{"formula": "beta-Si3N4", "sg": "P63/m", "case": "lithium-for-silicon substitution (Li_Si)", "xc": "DFT (r2SCAN)", "distance from the Li atom to its nearest neighbour, N (charge +3) [Å]": 2.11, "displacement of the Li atom from the lattice site (charge +3) [Å]": 2.57, "distance from the Li atom to its nearest neighbour, N (charge 0) [Å]": 1.87, "displacement of the Li atom from the lattice site (charge 0) [Å]": 0.02, "distance from the Li atom to its nearest neighbour, N (charge -1) [Å]": 1.86, "displacement of the Li atom from the lattice site (charge -1) [Å]": 0.04}